Computed values

Compound, Symmetry, Case, Method, Work function [eV]
CaCo2Ge2, I4/mmm, (116) surface, r²SCAN, 3.82
cubic V₆CrSi(321) slab, No. 200, -, r²SCAN, 3.94
orthorhombic NaIrGe(101) slab, No. 62, -, r²SCAN, 2.69
L10 NiCu(100) slab, -, -, r²SCAN, 4.50
monoclinic Hf₄BN₂(311̄) slab, No. 12, -, r²SCAN, 3.52
rhombohedral SrCu₄As₂(101̄1) slab, No. 166, -, r²SCAN, 3.78
Nb4Re, R-3m, (01-12) surface, r²SCAN, 3.63
Ti3Pb, P63/mmc, (21-30) surface, r²SCAN, 3.97
monoclinic Ca₃Ni₂In₃(201̄) slab, No. 12, ISPIN = 1, r²SCAN, 2.97
rhombohedral Fe₅Co₂(101̄0) slab, No. 166, -, r²SCAN, 4.14
ThIr3Si2, P6/mmm, (10-11) surface, r2SCAN+rVV10, 4.34
hexagonal Sc₂Co₃Ir(101̄0) slab, No. 194, -, r²SCAN, 3.38